Simulation summary

Q: What does RPA@PBEsol//r2SCAN+rVV10 give for MoF6 adsorbed on hydroxylated α-Al2O3(0001), with 15.3 bridging OH per nm² (coverage 0.73 per nm², intact) (remark: not checked against measurements; a bond of the surface opens)?
A: The E_slab+ads − E_slab − E_ads,free is -0.40 eV.

Q: What does RPBE//rev-vdW-DF2 give for RuO3 adsorbed on Ru(0001) precovered with 9.8 O per nm² (1.02 nm² cell) (remark: the same calculation in rev-vdW-DF2 missed its lab check on clean surfaces)?
A: The chemisorption or physisorption energy (negative if bound) is -1.64 eV and the adsorption energy relative to that on the clean surface (positive = destabilized) is 1.92 eV.

Q: What does vdW-DF2 give for HfCl4 adsorbed on the bare (100) facet of Cu (coverage 0.99 per nm², intact) (remark: the same calculation in r2SCAN+rVV10 missed its lab check)?
A: The E_slab+ads − E_slab − E_ads,free is -0.37 eV.

Q: What does RPBE-D3//r2SCAN+rVV10 give for butanal adsorbed on amorphous SiO2 with 4.1 F per nm² (coverage 0.69 per nm², intact) (remark: not checked against measurements; one small patch, and a learned potential made the glass; the surface is metastable, as it has a lower form; at best metastable, as a reacted form is lower in r2SCAN+rVV10)?
A: The E_slab+ads − E_slab − E_ads,free is -0.51 eV.

Q: What does r2SCAN+rVV10//rev-vdW-DF2 give for Ni(iPr-dad)2 adsorbed on Ni/Si-terminated NiSi(111) precovered with 13.0 Si per nm² (1.54 nm² cell, iPr-dad: 1,4-diisopropyl-1,4-diazabutadiene) (remark: the same calculation in rev-vdW-DF2 missed its lab check on clean surfaces; the search may have missed a lower arrangement of the layer)?
A: The chemisorption or physisorption energy (negative if bound) is -1.15 eV.

Q: What does ωB97M-V//r2SCAN+rVV10 give for PH3 on 4H-SiC(0001) terminated by one H atom per surface Si atom (coverage 1.02 per nm², intact) (remark: not checked against measurements)?
A: The E_slab+ads − E_slab − E_ads,free is -0.16 eV.

Q: What does ωB97M-V//r2SCAN+rVV10 give for atomic O adsorbed on Ge(110), with one H on each top Ge atom (coverage 0.74 per nm²) (remark: not checked against measurements; at best metastable, as a reacted form is lower in r2SCAN+rVV10; a bond of the surface opens)?
A: The E_slab+ads − E_slab − E_ads,free is -4.79 eV and the adsorption energy per half O2 molecule consumed, free O2 as reference is -2.12 eV.

Q: What does vdW-DF2 give for HfCp2Me2 adsorbed on bare Mo(110) (coverage 0.89 per nm², intact) (remark: the same calculation in r2SCAN+rVV10 missed its lab check; partly dissociated, with a bond stretched by over 18%; at best metastable, as a reacted form is lower in r2SCAN+rVV10)?
A: The E_slab+ads − E_slab − E_ads,free is -0.10 eV.

Q: What does RPBE//rev-vdW-DF2 give for Al(CH3)I2(ads) on Al-terminated CuAl2(001), θ phase (remark: the same calculation in rev-vdW-DF2 missed its lab check)?
A: The chemisorption or physisorption energy (negative if bound) is -1.12 eV and the formation energy relative to Al(s), CH4(g), HI(g) and H2(g) is -2.35 eV.

Q: What does rev-vdW-DF2//r2SCAN+rVV10 give for Ti(NMe2)4 adsorbed on β-Si3N4(0001) with 6.0 F and 6.0 NH per nm² (coverage 0.67 per nm², intact) (remark: not checked against measurements)?
A: The E_slab+ads − E_slab − E_ads,free is -0.54 eV.

Task: estimate the RPA+rSE@PBEsol//r2SCAN+rVV10 result for SiH3(NMe2) adsorbed on Si(100)-(2×1), with one H on each dimer atom (coverage 0.85 per nm², intact) (remark: not checked against measurements).
Answer: E_slab+ads − E_slab − E_ads,free -0.37 eV

Task: estimate the rev-vdW-DF2//r2SCAN+rVV10 result for H2O2 adsorbed on a free sheet of graphene (coverage 0.77 per nm², intact).
Answer: E_slab+ads − E_slab − E_ads,free -0.18 eV

Q: What does rev-vdW-DF2//r2SCAN+rVV10 give for Zr(NMe2)4 adsorbed on bare Si0.5Ge0.5(100), with buckled dimers (p(2×2)) (coverage 0.82 per nm², intact) (remark: the same calculation in r2SCAN+rVV10 missed its lab check; one random arrangement of the alloy)?
A: The E_slab+ads − E_slab − E_ads,free is -3.59 eV.

Task: estimate the optB88-vdW//rev-vdW-DF2 result for Al(CH3)Br2 adsorbed on Al-terminated γ-TiAl(110) (remark: the same calculation in rev-vdW-DF2 missed its lab check; some starts fell apart, so it may be short-lived).
Answer: chemisorption or physisorption energy (negative if bound) -1.80 eV and formation energy relative to Al(s), HBr(g), CH4(g) and H2(g) -3.55 eV

Q: What does r2SCAN+rVV10//rev-vdW-DF2 give for H2/Ir(111) (remark: the same calculation in rev-vdW-DF2 missed its lab check)?
A: The chemisorption or physisorption energy (negative if bound) is -0.06 eV.

Q: What does RPBE-D3//r2SCAN+rVV10 give for N2O adsorbed on hydroxylated bixbyite Y2O3(111), with 3.1 bridging OH per nm² (coverage 0.52 per nm², intact) (remark: not checked against measurements)?
A: The E_slab+ads − E_slab − E_ads,free is -0.18 eV.

Task: estimate the rev-vdW-DF2 result for C2H2 adsorbed on the (111) facet of NiSi2 with Si as the terminating layer (remark: this method missed its lab check).
Answer: chemisorption or physisorption energy (negative if bound) -1.91 eV and formation energy referenced to gas-phase CH4 and H2 2.59 eV

Task: estimate the r2SCAN+rVV10 result for CH4/fluorinated rutile-SnO2(110) (F_t 4.7 nm⁻², F_br 4.7 nm⁻²) (coverage 0.78 per nm², intact) (remark: not checked against measurements; depends on the slab's thickness).
Answer: E_slab+ads − E_slab − E_ads,free -0.17 eV

Q: What does r2SCAN+rVV10 give for SiH2Cl2 precursor or reactant on an unpassivated monoclinic ZrO2(-111) surface (coverage 0.75 per nm², intact) (remark: not checked against measurements; at best metastable, as a reacted form is lower in r2SCAN+rVV10)?
A: The E_slab+ads − E_slab − E_ads,free is -1.53 eV.

Task: estimate the rev-vdW-DF2//r2SCAN+rVV10 result for SiH3(NiPr2) adsorbed on bare monoclinic HfO2(-111) (coverage 0.76 per nm², intact) (remark: not checked against measurements; at best metastable, as a reacted form is lower in r2SCAN+rVV10).
Answer: E_slab+ads − E_slab − E_ads,free -0.97 eV

Task: estimate the rev-vdW-DF2 result for H2 adsorbed on the Rh(111) surface precovered with 3.0 × 10^14 CH2CHCH2/cm² (1.01 nm² cell) (remark: this method missed its lab check on clean surfaces; an adsorbed state may be short-lived; it may split as it lands).
Answer: chemisorption or physisorption energy (negative if bound) -0.30 eV and adsorption energy relative to that on the clean surface (positive = destabilized) 0.16 eV

Task: estimate the RPBE//rev-vdW-DF2 result for AlI3* on Al/Ni-terminated NiAl(110) (remark: the same calculation in rev-vdW-DF2 missed its lab check).
Answer: chemisorption or physisorption energy (negative if bound) -0.83 eV and formation energy with Al(s), HI(g) and H2(g) as reference states -3.51 eV

Task: estimate the r2SCAN+rVV10//rev-vdW-DF2 result for MoO2 on Si-terminated tetragonal MoSi2(112) at an initial Si adatom coverage of 16.9 × 10¹⁴ cm⁻² (1.24 nm² cell) (remark: the same calculation in rev-vdW-DF2 missed its lab check on clean surfaces; the surface itself rearranges; the layer rearranges into a lower form than its reference; the layer has a lower arrangement that the search missed).
Answer: chemisorption or physisorption energy (negative if bound) -6.71 eV and adsorption energy relative to that on the clean surface (positive = destabilized) -0.22 eV

Q: What does RPBE//rev-vdW-DF2 give for CH3Br adsorbed on the (10-12) facet of TaSi2 with Si as the terminating layer (remark: the same calculation in rev-vdW-DF2 missed its lab check)?
A: The chemisorption or physisorption energy (negative if bound) is 0.13 eV and the formation energy referenced to gas-phase CH4, HBr and H2 is 0.97 eV.